Simulation summary

A substitutional Ir impurity at the Zr site in monoclinic ZrO2 (P21/c, #14) (total spin moment of 1 μB in the 0 charge state and 0 μB in the -1 charge state) was studied in HISS (remark: this method missed its lab check), where its charge-state transition level (0/1-) referenced to the VBM equals 3.10 eV and its charge-state transition level (0/1-) under the CBM equals 3.03 eV.
Within r2SCAN with HSE06 band edges, Mn on Si's site in HfSiO4 (I41/amd) (remark: less sure for a partly filled d or f shell; a lower state may be missing; a charge may not be stable; the carriers may be the host's own; the host's gap may be too narrow; this method missed its lab check) is found to have a charge-state transition level (3+/2+) referenced to the VBM of 0.04 eV and a charge-state transition level (3+/2+) under the CBM of 7.20 eV.
Within HSE06, a substitutional Gd impurity at the Te site in α-TeO2 (P41212, #92) (remark: a charge may not be stable; the host's gap may be too narrow; not checked against measurements; 4f levels left out) is found to have a charge-state transition level (3+/2+) referenced to the VBM of 0.22 eV and a charge-state transition level (3+/2+) under the CBM of 3.97 eV.
Within DD-RSH-CAM, a substitutional Ag impurity at the Hf site in 1T-HfS2 (P-3m1, #164) (remark: less sure for a partly filled d or f shell) is found to have a charge-state transition level (0/1-) referenced to the VBM of 0.41 eV and a charge-state transition level (0/1-) under the CBM of 1.65 eV.
interstitial W in amorphous Si4O5N2 (cell average, taking the minimum-energy configuration from each cell) was studied in r2SCAN+rVV10 on r2SCAN geometries (remark: not checked against measurements; a learned potential made the glass), where its charge-state transition level (3+/2+) referenced to the VBM equals 0.00 eV, its charge-state transition level (2+/1+) referenced to the VBM equals 1.01 eV and its charge-state transition level (1+/0) referenced to the VBM equals 1.85 eV.
Within HSE06, a substitutional Ti impurity at the Ge site in GeSi3 (P-4m2, #115) (chemically ordered alloy) (remark: less sure for a partly filled d or f shell; this method missed its lab check) is found to have a charge-state transition level (0/1-) referenced to the VBM of 0.78 eV and a charge-state transition level (0/1-) under the CBM of 0.13 eV.
A substitutional C impurity neighboring a substitutional C impurity in diamond-cubic Ge (Fd-3m, #227) (total spin moment of 1 μB in the -1 charge state and 0 μB in the -2 charge state) was studied in DD-r2SCAN (remark: the spin is unsure; the pair isn't bound at some charges), where its charge-state transition level (1-/2-) referenced to the VBM equals 0.63 eV and its charge-state transition level (1-/2-) under the CBM equals 0.08 eV.
A substitutional Ge impurity at the Si site neighboring a substitutional C impurity at the Si site in beta-Si3N4 (total magnetization (μB): 1 for q = +1, 0 for q = 0, metastable minimum for q = 0) was studied in HISS (remark: this method missed its lab check), where its charge-state transition level (1+/0) referenced to the VBM equals 1.17 eV and its charge-state transition level (1+/0) under the CBM equals 5.46 eV.
Within G0W0 from r2SCAN + r2SCAN+rVV10 relaxation energies, a substitutional I impurity at the Sb site in GaAlSb2 (P-4m2, #115) (chemically ordered alloy) (remark: spin-orbit coupling matters here, and is left out; not converged with the cell's size; not checked against measurements) is found to have a charge-state transition level (2+/0) referenced to the VBM of 0.93 eV.
The C interstitial in Al8SbAs7 (F-43m, #216) (chemically ordered alloy) was studied in r2SCAN with HSE06 band edges (remark: a lower state may be missing), where its charge-state transition level (1+/0) referenced to the VBM equals 0.35 eV and its charge-state transition level (1+/0) under the CBM equals 1.30 eV.
A substitutional Zr impurity at the Mg site in MgZn3Se4 (P-43m, #215) (chemically ordered alloy) was studied in DD-RSH-CAM (remark: less sure for a partly filled d or f shell), where its charge-state transition level (2+/1+) referenced to the VBM equals 1.80 eV, its charge-state transition level (2+/1+) under the CBM equals 1.58 eV, its charge-state transition level (1+/0) referenced to the VBM equals 2.77 eV and its charge-state transition level (1+/0) under the CBM equals 0.61 eV.
Al adatom on free-standing monolayer SnO was studied in r2SCAN+rVV10 + spin-orbit coupling (remark: the same atoms are lower as another defect; such values missed their lab check), where its charge-state transition level (2+/1+) referenced to the VBM equals -0.36 eV, its charge-state transition level (2+/1+) under the CBM equals 3.77 eV, its ε(+2/+1) vs. vacuum equals -6.22 eV, its charge-state transition level (1+/0) referenced to the VBM equals 0.90 eV, its charge-state transition level (1+/0) under the CBM equals 2.51 eV and its ε(+1/0) vs. vacuum equals -4.96 eV.